First-principles data

Compound & Symmetry & Case & Theory & Result \\
\hline
trigonal Li2NbF6 & P-31m & - & vdW-DF3-opt2 & DOS within ~0.2 eV of E_F 1.485 states/eV per atom \\
cubic MgHfNiZn & F-43m & - & DFT (PBEsol) & DOS within ~0.2 eV of E_F 0.541 states/eV per atom; mean Fermi velocity ⟨v_F⟩ 3.975 10⁵ m/s; polycrystalline shear modulus in the Voigt-Reuss-Hill approximation 54.00 GPa; Young's modulus E in the Hill approximation 140.4 GPa; elastic modulus C11 160.5 GPa; elastic modulus C12 94.98 GPa \\
rhombohedral Ti3CoS6 & R-3 & - & DFT (LDA) & DOS within ~0.2 eV of E_F 0.516 states/eV per atom \\
tetragonal Ti2Ni(101) surface & I4/mcm & 13.2 Å thick layer & DFT (r2SCAN) & DOS within ~0.2 eV of E_F 1.317 states/eV per atom \\